Calculated properties

* CsLiO4Se (#216): r²SCAN+D4 ε(0) 6.1
* Br4Cl2Cs5Rb (#12): DFT-PBEsol ε(0) 6.3
* cesium silver indium chloride double perovskite: DFT (r2SCAN) ε(0) 8.4
* As5Ba3N8O6P (#1): DFT-PBEsol (remark: doubtful: the cell isn't fully relaxed) ε(0) 13.6
* wurtzite boron phosphide (#186), -1.2% uniaxial strain parallel to [0001]: DFT (r2SCAN) ε(0) 8.8; vs measured: unstrained BP (cubic, F-43m): static permittivity 11 (298 K)
* I2Li4O (#139): DFT (r2SCAN) ε(0) 10.4
* Ba3CdMg2O6 (#5): DFT-PBEsol ε(0) 14.1
* BeCd3Se3Te (#160): DFT-PBEsol (remark: doubtful) ε(0) 11.1
* AsMg2O6Sb (#63): DFT (r2SCAN) ε(0) 13.9
* AuBa2ClO2 (#166): DFT (r2SCAN) ε(0) 8.6
* Al5AsPSb3 (#44): r²SCAN+D3(BJ) (remark: doubtful) ε(0) 11.1
* AlCl6Cs2Li (#225), at p = 1 GPa: DFT (r2SCAN) ε(0) 13.8
* RbZnAs (P63/mmc), on the lattice of KZnAs: DFT-PBEsol (remark: doubtful) ε(0) 15.5
* BaCaMo2O8 (#82): DFT (r2SCAN) ε(0) 11.8
* TeO3 (R-3c), -3% biaxial strain in the (11-20) plane: DFT-PBEsol ε(0) 14.2
* LaO8ScTa2 (#5), -3% (100) biaxial strain, out-of-plane dimension fixed: DFT (r2SCAN) ε(0) 23.7
* AsBr3Sr3 (#221): DFT-PBEsol ε(0) 10.7
* C3Lu2N6 (#155), +0.75% equibiaxial strain in (10-10): DFT (r2SCAN) ε(0) 8.6
* Cs2Se4TlV (#121), at p = 2 GPa: DFT (r2SCAN) ε(0) 10.8
* ordered BeS0.5Te0.5 (#122): DFT-PBEsol ε(0) 8.4
* ScPS2 (Cm): DFT-PBEsol (remark: doubtful) ε(0) 13.2
* LaYTl2S4 (P2/m): DFT-PBEsol ε(0) 24.4
* Cd2Mg4Se5Te (#1), +2% [001] uniaxial strain, lateral dimensions fixed: DFT-PBEsol ε(0) 8.7
* Sb2O5 (antimony pentoxide) (#43), -2% equibiaxial strain in (001): DFT-PBEsol ε(0) 9.9; vs measured: Sb2O5 (phase not stated): static permittivity 20 (anodic passive film on the metal)
* wolframite indium tantalate, +1% [010] uniaxial strain, lateral dimensions fixed: DFT-PBEsol ε(0) 18.4
* ordered GaP0.8As0.2 (#82): DFT-PBEsol ε(0) 13.1
* GeC (germanium carbide) (#136): r²SCAN+D3(BJ) ε(0) 10.3
* FO2PbSc (#11): DFT (r2SCAN) ε(0) 18.1
* AlLiPdZr (#216): DFT-PBEsol (remark: doubtful) ε(0) 28.9
* Lu3O12WY3 (#146): DFT (r2SCAN) ε(0) 23.2
* Br2Cl2Li2Zn (#65): DFT (r2SCAN) ε(0) 12.4
* β-aluminum titanate, +2% uniaxial strain parallel to [001]: DFT-PBEsol ε(0) 16.9